Cl_O in a stack of (010)-oriented m-ZrO2 between (001)-oriented TiN electrodes with an O excess of 5.5 nm⁻² (at interface 1, 2.1 Å away from the last atomic plane of the electrode, bonded to 1×Ti and 2×Zr, 9.2×10¹³ cm⁻²) was studied in DFT-HSE06 (remark: one site in one model; not checked against measurements), where its defect formation energy at the electrode Fermi level, referenced to Cl2 and O2 molecules equals 3.03 eV. Within r2SCAN+rVV10, InMe3 adsorbed on amorphous Si3N4 with 4.3 NH2 and 4.3 NH per nm² (coverage 0.86 per nm², reacted: split into InC2H6 (on N) and CH3 (on Si), 1 In-C bond opened) (remark: not checked against measurements; one small patch, and a learned potential made the glass; the surface is metastable, as it has a lower form; other products may be lower) is found to have a reactive chemisorption energy, gas-phase reference (negative = exothermic) of -2.53 eV. An O atom (neighbours Zn at 1.90 Å (which has 4 O), Zn at 1.95 Å (4 O), In at 2.08 Å (5 O), Zn at 2.15 Å (3 O); 3.63 Å from the defect) at an O vacancy holding one H (charge +1; as H on metal; the missing O was bonded to 2 In and 1 Ga; nearest metals Ga at 1.9 Å, In at 2.4 Å, In at 2.9 Å, Zn at 3.3 Å and Zn at 4.0 Å) in amorphous InGaZnO4 of low density (4.75 g/cm³) was studied in DFT-r2SCAN (remark: not checked against measurements; a learned potential made the glass; without the cell's charged background, about 0.2 eV higher per unit of positive charge; with the core hole its sign may differ), where its initial-state O 1s core-level binding energy shift relative to the O average in the defect-free film equals -0.17 eV and its ΔEB(O 1s, initial state) with respect to the same site in the defect-free cell equals 0.76 eV. F⁻ coordination to aqueous [CoF3(H2O)3] forming [CoF4(H2O)2]⁻ with loss of H2O was studied in ωB97M-V/SMD//B3LYP-D4 with 12 explicit outer waters (remark: this method missed its lab check; the method's mean absolute error on like measurements is 1.8 log units), where its log₁₀ K_bind (25 °C) equals -2.0 and its ΔrG° at 25 °C equals 11.3 kJ mol⁻¹. Within DFT-r2SCAN, substitutional N on the O site in amorphous In-Ga-O (In:Ga = 2:1) (in place of an O atom that was bonded to two Ga (1.92, 1.93 Å) and two In (2.12, 2.17 Å)) (remark: a learned potential made the glass; not checked against measurements, and a related check on crystals missed; the RPA puts such levels lower in energy; one site in one model) is found to have an Ec − ε(1+/1-) of 0.87 eV. AlH(CH3)2Cl* + Cu* → AlH(CH3)Cl* + Cu(CH3)* on Al-terminated θ-CuAl2(001) was studied in optB88-vdW//rev-vdW-DF2 (remark: the same calculation in rev-vdW-DF2 missed its lab check; an adsorbate has partly split; the surface itself rearranges; further bonds break past the saddle), where its activation barrier with respect to the separately adsorbed reactants equals 0.94 eV. Hf(NMe2)4 adsorbed on Mo(110), with half a layer of O in threefold hollows (2×1) (coverage 0.89 × 10¹⁴ cm⁻², molecular state) was studied in RPA@PBEsol//r2SCAN+rVV10 (remark: not checked against measurements; partly dissociated, with a bond stretched by over 18%; at best metastable, as a reacted form is lower in r2SCAN+rVV10), where its adsorbate binding energy Eb (more negative = stronger binding) equals -3.15 eV. polar orthorhombic (Pca21) Hf0.5Zr0.5O2 with Lu on 12.5% of the cation sites and Ta on 12.5% of the cation sites (stress-free, Hf12Zr12Lu4Ta4O64 SQS supercell, one configuration) was studied in r2SCAN+rVV10, where its crystal density equals 8.794 g/cc and its effective polar phonon wavenumber equals 303 cm-1.